| formula | symmetry | theory | result |
|---|---|---|---|
| rhombohedral BaRhIr₂Ga₄ | R3̄m, No. 166 | r²SCAN | states at Fermi level with spin-orbit coupling 0.40 per eV per atom |
| tetragonal Ta₂MoPd | P4/mmm, No. 123 | r²SCAN | states at Fermi level with spin-orbit coupling 0.79 per eV per atom |
| Y2Ni2Ir5 | R-3m | r²SCAN | states at Fermi level with spin-orbit coupling 0.84 per eV per atom; cohesive energy with spin-orbit coupling 6.08 eV/atom |
| tetragonal V₄Mo₃Pt | P4/mmm, No. 123 | r²SCAN | states at Fermi level with spin-orbit coupling 0.65 per eV per atom |
| orthorhombic VW₆Cr | Cmmm, No. 65 | r²SCAN | states at Fermi level with spin-orbit coupling 0.42 per eV per atom; cohesive energy with spin-orbit coupling 6.69 eV/atom |
| tetragonal YPt₂In₇ | I4/mmm, No. 139 | r²SCAN | states at Fermi level with spin-orbit coupling 0.30 per eV per atom |
| tetragonal NbNi₉Sb₂ | P4/mmm, No. 123 | r²SCAN | states at Fermi level with spin-orbit coupling 0.48 per eV per atom |
| CaPt6B4 | P-3m1 | r²SCAN | states at Fermi level with spin-orbit coupling 0.32 per eV per atom; cohesive energy with spin-orbit coupling 5.67 eV/atom |
| orthorhombic Sc₃HfIr₂ | Pmc2₁, No. 26 | r²SCAN | states at Fermi level with spin-orbit coupling 0.89 per eV per atom; cohesive energy with spin-orbit coupling 5.95 eV/atom |
| Yb3Pd4 | R-3 | r²SCAN | states at Fermi level with spin-orbit coupling 2.57 per eV per atom |
| K2AgPbF6 | P21/c | r²SCAN | states at Fermi level with spin-orbit coupling 0.18 per eV per atom |
| orthorhombic Mg₈CuAu₂ | Immm, No. 71 | r²SCAN | states at Fermi level with spin-orbit coupling 0.30 per eV per atom |
| CsTl4Sb2 | Cmmm | r2SCAN+rVV10 | states at Fermi level with spin-orbit coupling 0.37 per eV per atom |
| rhombohedral Ag₁₂Au₆Al | R3̄, No. 148 | r²SCAN | states at Fermi level with spin-orbit coupling 0.31 per eV per atom |
| orthorhombic TaNbW₂S₈ | Pmm2, No. 25 | r2SCAN+rVV10 | states at Fermi level with spin-orbit coupling 0.38 per eV per atom; cohesive energy with spin-orbit coupling 5.63 eV/atom |
| orthorhombic Ba₂PtZn | Amm2, No. 38 | r²SCAN | states at Fermi level with spin-orbit coupling 0.69 per eV per atom |
| cubic VNi₄Pt | F4̄3m, No. 216 | r²SCAN | states at Fermi level with spin-orbit coupling 0.63 per eV per atom; cohesive energy with spin-orbit coupling 4.84 eV/atom |
| orthorhombic Sc₄PtC₂ | Cmcm, No. 63 | r²SCAN | states at Fermi level with spin-orbit coupling 0.58 per eV per atom; cohesive energy with spin-orbit coupling 5.96 eV/atom |
| orthorhombic Cs₂FeTe₃ | Cmcm, No. 63 | r2SCAN+rVV10 | states at Fermi level with spin-orbit coupling 0.16 per eV per atom |
| orthorhombic NaPtPb₂ | Cmcm, No. 63 | r²SCAN | states at Fermi level with spin-orbit coupling 0.36 per eV per atom |
| BaCuSb2Te4 | Cmcm | r2SCAN+rVV10 | states at Fermi level with spin-orbit coupling 0.17 per eV per atom |
| tetragonal TaVIr₂ | P4/mmm, No. 123 | r²SCAN | states at Fermi level with spin-orbit coupling 0.49 per eV per atom; cohesive energy with spin-orbit coupling 6.85 eV/atom |
| rhombohedral Ag₆HgF₁₂ | R3̄, No. 148 | r²SCAN | states at Fermi level with spin-orbit coupling 0.38 per eV per atom |
| tetragonal LaPt₃P | I4mm, No. 107 | r²SCAN | states at Fermi level with spin-orbit coupling 0.48 per eV per atom; cohesive energy with spin-orbit coupling 5.62 eV/atom |